DFT results

Crystal  System  Method  Remark  Valence band edge vs. the vacuum level above the top surface (at 0.21 of the way along Γ→K) [eV]  Wavefunction weight on layer 1 from the bottom at the valence band edge E_v [%]  Wavefunction weight on layer 2 from the bottom at the valence band edge E_v [%]  M-point conduction-band minimum (CBM) measured from the upper-surface vacuum level [eV]  CBM weight on layer 1 from the bottom [%]  CBM weight on layer 2 from the bottom [%]
bilayer of GaSe-type Ga2SSe (Se-Ga-Ga-S from the bottom) on ZrS2 in AbC BccB stacking  sites lettered from the bottom, anions in capitals, strained to a common lattice  r2SCAN+rVV10  not checked against measurements  -6.285  8  92  -5.466  99  1